Computed values

hydroxylated monoclinic HfO2(-111) with 2.3×10¹⁴ cm⁻² terminal and 2.3×10¹⁴ cm⁻² bridging OH groups, reaction O-H* + O-HfI3* → (O)2HfI2* + HI (later ligand exchange; following O-H* + HfI4 → O-HfI3* + HI; the grafted Hf is bonded to two O and one OH of the surface), 1.31 nm² cell by transition-state theory on HSE06-D3(BJ)//r²SCAN+rVV10 (remark: r2SCAN+rVV10 missed its lab check on barriers; the products lie above the transition state) => common logarithm of the reaction rate constant over the barrier (s⁻¹) at T = 100 °C -3.6, common logarithm of the reaction rate constant over the barrier (s⁻¹) at T = 200 °C 0.0, common logarithm of the reaction rate constant over the barrier (s⁻¹) at T = 300 °C 2.3, common logarithm of the reaction rate constant over the barrier (s⁻¹) at T = 400 °C 4.0
amorphous Ga2O3, Ga atom (bonded to 4 O at 1.86 to 1.88 Å), defect-free, quenched sample 1 by HSE06 on r²SCAN geometries (remark: such values missed their lab check; a learned potential made the glass) => gallium-71 quadrupolar coupling C_Q 19.5 MHz
gaseous Ru(allyl)2(CO)2⁺, doublet, cation of: bis(allyl)dicarbonylruthenium by ωB97X-D3(BJ) => ZPVE 4.376 eV
gaseous As(NMe2), name: (dimethylamido)arsenic by CCSD(T)//ωB97X-D3(BJ) (remark: not checked against measurements; a ground state's spin is unsure; spin-contaminated) => vertical IP 6.99 eV
cleavage of the Ga–P bond by aqueous OH⁻ in the Ga(OH)2(H2O)-PH2 cluster model of GaP, no further explicit waters, etchant at 1 mol/L, hydrolysis by LC-ωPBE-D3(BJ)/SMD//B3LYP-D4 (remark: this method missed its lab check; includes the metal's uptake of water; the metal may hold too few waters; with so few waters the separated reactants lie too high, so the etchant seems too reactive) => Gibbs free energy of association of the separated reactants into the reactant complex at 25 °C -93.4 kJ mol⁻¹, ΔG_TS vs. isolated reactants (Ga–O formation + Ga–P scission + H transfer, T = 25 °C) 7.4 kJ mol⁻¹, Gibbs free energy of the product complex relative to the separated reactants at 25 °C -105.1 kJ mol⁻¹
In-Ga-Zn oxide (amorphous, 10:1:1 metal atomic ratio), H atom (of a hydroxyl; nearest O at 0.984 and 1.75 Å; its O has In at 2.07 Å (which has 6 O), In at 2.26 Å (6 O)) at interstitial H (charge +1; as a hydroxyl; nearest metals Ga at 2.4 Å, In at 2.6 Å, In at 2.9 Å, In at 3.1 Å and In at 3.3 Å) by LAK on r²SCAN geometries (remark: such values missed their lab check, which had only other elements; a learned potential made the glass; includes a lasting rearrangement of the glass) => quadrupolar coupling C_Q(²H) 0.232 MHz, quadrupole asymmetry parameter η 0.10
(0001)-oriented 4H-SiC with a single OH attached to every outermost silicon atom, C atom (in C8H25HfN4; bonded to 3 H and N; one of 8 alike) of reacted Hf(NMe2)4 (turned into C8H25HfN4 (with H from the slab, on O)), coverage 1.02 per nm² by PBEsol ΔSCF on r²SCAN+rVV10 geometries (remark: its lab check passed, but had no case like this; an idealized termination; other products may be lower) => C 1s XPS peak position on a binding-energy scale zeroed at the adsorbate-free surface's vacuum level and calibrated with one measured line 290.45 eV, C 1s CLS relative to the substrate component 2.59 eV
Si(100)-(2×1), with one H on each dimer atom, then modified (H replaced by Cl: 6.8 per nm²), recoil ejection of SiCl from the surface, kick along the outward normal to the group SiCl as a whole, which has 3 Si-Si bonds to the surface and whose Si lies 1.94 Å below the highest atom, 1.18 nm² cell at 0 K, one trajectory after a recoil of 9.526 eV by r²SCAN molecular dynamics => force on SiCl at 120.21 fs (positive back toward the surface) 0.69 eV/Å, force on SiCl at 153.44 fs (positive back toward the surface) 0.34 eV/Å
a-InGaZnO4 (low density, 5.53 g/cc), In atom (bonded to 4 O and 1 H; to 5 O without the defect; 2.35 Å from the defect) at an O vacancy holding one H (charge +1; as H on metal; the missing O was bonded to 1 In, 2 Ga and 1 Zn; nearest metals Ga at 1.7 Å, In at 2.5 Å, Ga at 2.6 Å, Zn at 2.7 Å and Ga at 3.4 Å) by r²SCAN (remark: not checked against measurements; a learned potential made the glass; without the cell's charged background, about 0.2 eV higher per unit of positive charge; with the core hole its sign may differ) => initial-state In 1s core-level binding energy shift relative to the In average in the defect-free film 0.05 eV, initial-state In 1s core-level shift (CLS) from the same atom's binding energy in the pristine structure 0.18 eV
gaseous Al(CH3CH(CH2)CH3)2(iPr-amd), 10 Pa in 100 Pa of N2, iPr-amd: N,N'-diisopropylacetamidinate by unimolecular rate theory on ωB97M-V//PBE0-D3(BJ) (remark: this method missed its lab check on main-group rates) => log10 of the summed rate of all one-step unimolecular decomposition pathways in s⁻¹ at 100 °C -13.9, log10 of the summed rate of all one-step unimolecular decomposition pathways in s⁻¹ at 200 °C -8.2, log10 of the summed rate of all one-step unimolecular decomposition pathways in s⁻¹ at 300 °C -4.5, log10 of the summed rate of all one-step unimolecular decomposition pathways in s⁻¹ at 400 °C -1.8, decomposition temperature at a total one-step unimolecular rate of 0.01 s⁻¹ 390 °C
Si3N4/Si(111), N atom (bonded to 3 Si at 1.75 to 1.81 Å; 1.2 Å into the amorphous Si3N4 from the interface) in a stack by r²SCAN ΔSCF on HSE06 geometries (remark: atoms' shifts narrowly missed their lab check; one small model of the interface) => E_B − ⟨E_B⟩ for N 1s (average taken inside the amorphous Si3N4) -0.34 eV
α-quartz silicon(IV) oxide, S_O–v_O pair, charge 0, atom: O with 2 Si at 1.61 to 1.62 Å, 3.2 Å from the defect by PBEsol ΔSCF on r²SCAN geometries (remark: such values missed their lab check) => O 1s core-level shift (CLS) referenced to the ideal bulk crystal 0.02 eV
Si3H8 on the Co/Si-terminated (100) surface of CoSi by rev-vdW-DF2 (remark: an adsorbate has partly split; some starts fell apart, so it may be short-lived) => ΔZPE_ads -0.02 eV, net charge of the adsorbed species by Bader analysis 0.05 e, work function change upon adsorption at one adsorbate per 1.17 nm² -0.01 eV, highest adsorbate normal-mode frequency (harmonic approximation) 2144 1/cm
a free-standing (111) film of 5 cation layers cut from monoclinic (P21/c) Hf0.5Zr0.5O2, Hf and Zr in alternate planes, with 1 HCl taken up on each face per 49 Å² cell by r²SCAN+rVV10 (remark: not checked against measurements; sensitive to the arrangement of H) => mean bond length of Cl bound to 1 cation (at the face with the lower vacuum level) 2.48 Å, mean Bader charge of Cl bound to 1 cation (at the face with the lower vacuum level) -0.68 e, mean cation–O bond length for 2-coordinate O on the lower-vacuum-level side 2.01 angstrom, avg. O Bader charge (bound to 2 cations, lower-E_vac face) -1.27 e, mean cation–O bond length for 3-coordinate O on the lower-vacuum-level side 2.13 angstrom, avg. O Bader charge (bound to 3 cations, lower-E_vac face) -1.31 e
[1-100] symmetric tilt grain boundary with (22-45) boundary plane in hcp Ru by GGA-PBEsol (remark: not checked against measurements) => W_sep (work of separation) 5.32 J/m^2
the gas-phase reaction AgEt → AgH + C2H4 by transition-state theory on ωB97M(2)//PBE0-D3(BJ) (remark: not checked against measurements) => log10 of the HPL rate constant k∞ in s⁻¹ at 200 °C -11.7, log10 of the HPL rate constant k∞ in s⁻¹ at 300 °C -7.4, log10 of the HPL rate constant k∞ in s⁻¹ at 400 °C -4.3
amorphous Si3N4 with 4.3 NH2 and 4.3 NH per nm², carrying the product of Mo(CO)6 → Mo(CO)5* + CO, reaction Mo(CO)5* + H2 → Mo(CO)5(H2) (which leaves the surface), 1.16 nm² cell, gas at 10 Pa by transition-state theory on ωB97M-V//r²SCAN+rVV10 (remark: not checked against measurements; its edge-sharing tetrahedra may be unusually reactive; one patch of a glass that a learned potential made; the slab has a lower form) => activation energy of the reaction from the adsorbed state, from the local Arrhenius slope at 250 °C 0.99 eV, log10 of the rate constant from the adsorbed state in s⁻¹ at 250 °C 2.1, lg(k_rev/s⁻¹), T = 250 °C 8.5, Arrhenius activation energy of the gaseous product's desorption step, 250 °C 0.56 eV, log10 of the rate coefficient for desorption of the gaseous product in s⁻¹ at 250 °C 12.9, base-10 logarithm of the reactive sticking coefficient, 250 °C -10.5
Si-terminated IrSi(011) slab (axes b < a < c) carrying adsorbed SiCH3 by rev-vdW-DF2 => net charge of the adsorbed species by Bader analysis 0.82 e, work function change upon adsorption at one adsorbate per 1.57 nm² -0.33 eV, highest adsorbate normal-mode frequency (harmonic approximation) 3037 1/cm
gaseous FeF2(CO)4⁻, rearranged, anion of: tetracarbonyldifluoroiron by ωB97M-V//ωB97X-D3(BJ) => ground state multiplicity M 2
La1 Os2 Si2 in I4/mmm by HSE06 (remark: not checked against measurements) => A_FS (sum of spin-up and spin-down) 18.3 Å⁻², ⟨v_F⟩ 6.98 ×10⁵ m/s, density of states at the Fermi level 0.330 states/(eV atom)
dimerized Ge(100)-(2×1) slab with one Ge–OH and one Ge–H bond per dimer (all Ge–OH on the same side of the row), band of the Mo-O stretch of O bonded to Ge and Mo (mixed with the Ge-O stretch of O bonded to Ge and Mo; one mode per cell) at the reacting site after the step O-H* + MoO2Cl2 → O-MoO2Cl* + HCl, 1.3 nm² cell by GGA-PBEsol (remark: the product may have lower forms) => average bond length for the stretching mode 1.849 angstrom
the gas-phase reaction Sn(NCO)4 → Sn(NCO)3 + NCO by ωB97M-V//PBE0-D3(BJ) (remark: not checked against measurements) => bond dissociation enthalpy at 298 K 347.1 kJ mol⁻¹, Gibbs free energy of reaction at 298 K and 1 bar 302 kJ mol⁻¹, Gibbs free energy of reaction at 500 K and 1 bar 269 kJ mol⁻¹, Gibbs free energy of reaction at 700 K and 1 bar 237 kJ mol⁻¹
the gas-phase reaction Te(OiPr)2 → TeH(OiPr) + Me2CO by r²SCAN-D4//PBE0-D3(BJ) (remark: not checked against measurements) => ΔH_rxn at 298 K 37.6 kJ mol⁻¹
amorphous In-Ga-Zn oxide (In:Ga:Zn = 2:1:1), H atom (neighbours In at 1.74 Å (which has 4 O); nearest O at 2.55 and 2.84 Å) at an O vacancy holding one H (charge -1; as H on metal; the missing O was bonded to 2 In and 1 Ga; nearest metals Ga at 1.5 Å, In at 1.7 Å, In at 2.3 Å, Ga at 3.8 Å and In at 3.9 Å) by r²SCAN (remark: such values missed their lab check, which had only other elements; a learned potential made the glass; metals trap two of the electrons, and in HSE06 such forms are almost never as stable as charge +1) => quadrupolar coupling C_Q(²H) 0.057 MHz, quadrupole asymmetry parameter η 0.10
β-ZrF4(100) with one ZrF4 adunit, reaction Zr* + 4 F* + 3 Zn(C2H5)2(g) → ZrF(C2H5)3(g) + 3 ZnF(C2H5)(g) at the added Zr atom (originally bonded to 6 F), 1.54 nm² cell by rev-vdW-DF2//r²SCAN+rVV10 (remark: r2SCAN+rVV10 missed its lab check on which materials etch) => energy of the overall reaction per atom removed 4.99 eV
gaseous NiCl2(NHMe2)⁺, quartet, in loosely held pieces, cation of: dichloro(dimethylamine)nickel by ωB97X-D3(BJ) (remark: a ground state's spin is unsure) => Hirshfeld atomic charge of Ni 0.49 e, Hirshfeld atomic charge of each Cl -0.17 e, Ni Hirshfeld spin population 1.67, lowest spin population on an individual chlorine atom from Hirshfeld analysis 0.14, maximum Hirshfeld spin population on a single Cl atom 0.19
gas-phase dissociative electron attachment e⁻ + Hf(SiMe3)(OMe)3 → Hf(SiMe3)(OMe)2⁻ + OCH3 by B2GP-PLYP-D3(BJ)//ωB97X-D3(BJ) (remark: not checked against measurements) => thermodynamic threshold energy at 0 K 5.13 eV
reaction Ir(MeCp)(cod)(g) + 75/4 O2(g) → Ir(s) + 14 CO2(g) + 19/2 H2O(g), cod: 1,5-cyclooctadiene by RPBE//rev-vdW-DF2 (remark: this method missed its lab check, putting depositions too far uphill) => electronic reaction energy ΔE_r -77.12 eV, Gibbs free energy of reaction at 200 °C and 1 bar partial pressure of each gas -79.12 eV, Gibbs free energy of reaction at 300 °C and 1 bar partial pressure of each gas -79.62 eV, Gibbs free energy of reaction at 400 °C and 1 bar partial pressure of each gas -80.14 eV
surface-fluorinated α-Al2O3(0001), 15.3 F nm⁻², ligand transfer F* + SiCl4 → Cl* + SiFCl3, which hands Cl to a top Al atom (originally bonded to 3 O and 3 F), 1.37 nm² cell by r²SCAN+rVV10 (remark: a surface atom is also pulled from its site; the product has a lower form) => product-state length of the new Cl-Al bond 2.05 angstrom
clean C54-TiSi2(001) by PBEsol ΔSCF on r²SCAN+rVV10 geometries (remark: its lab check passed, but had no case like this; the thin slab distorts; the surface is metastable, as it has a lower form) => Fermi-referenced Si 2p3/2 binding energy of the interior line in the bulk, calibrated using one measured line 99.16 eV
bare m-WO3(001) surface, ordered monolayer of the carboxylic acid C12H24O3 (R-COOH → RCOO* + H*, R = 11-hydroxyundecyl, H* on a surface anion), 1.84 molecules per nm², 1 per cell by rev-vdW-DF2 (remark: this kind of calculation missed its lab check; protons moved, so the layer isn't quite the equation's product) => height of the monolayer's topmost atom above that of the uncoated surface, excluding hydrogen atoms 5.8 angstrom
interstitial H near the interface of SiO2 on Si0.75Ge0.25(110) strained to Si, 8.5 Å into the Si0.75Ge0.25 from interface 2, bonded to 2 Si at charge +1, bonded to 1 Si at charge -1 by r²SCAN (remark: one site in one model; the same calculation in HSE06 missed its lab check) => spacing of the (q/q−1) and (q+1/q) charge transition levels, U_eff = ε(q/q−1) − ε(q+1/q), at q = 0 -0.39 eV